DFT (PBEsol) predicts that ordered Eu5Mg0.5Cd0.5 (I4/mmm, no. 139) has a single-crystal elastic constant C13 of 15.79 GPa, a single-crystal elastic constant C33 of 25.69 GPa, a single-crystal elastic constant C44 of 22.81 GPa, a largest atomic spin magnetic moment of 7.373 Bohr magnetons, a VRH Poisson's ratio of 0.208 and a longitudinal wave speed c_L in a polycrystal of 2.416 km s⁻¹.

DFT (PBEsol) gives TiRuNi2 (P4/mmm) a single-crystal elastic constant C13 of 185.6 GPa, a single-crystal elastic constant C33 of 328.4 GPa, a single-crystal elastic constant C44 of 157.8 GPa, a free-carrier plasma energy averaged over all directions of 4.554 eV, an ω_p (basal plane) of 4.255 eV and a c-axis Drude plasma frequency of 5.099 eV.

DFT (PBEsol) predicts that Sr2MgCu (P4mm, no. 99) has a single-crystal elastic constant C13 of 16.53 GPa, a single-crystal elastic constant C33 of 39.78 GPa, a single-crystal elastic constant C44 of 13.11 GPa, a free-carrier plasma energy averaged over all directions of 3.752 eV, an ω_p (basal plane) of 3.613 eV and a c-axis Drude plasma frequency of 4.017 eV.

optPBE-vdW gives LuH2Cl (R-3m, no. 166) a single-crystal elastic constant C13 of 8.52 GPa, a single-crystal elastic constant C33 of 45.19 GPa, a single-crystal elastic constant C44 of 9.13 GPa and a VRH Poisson's ratio of 0.254.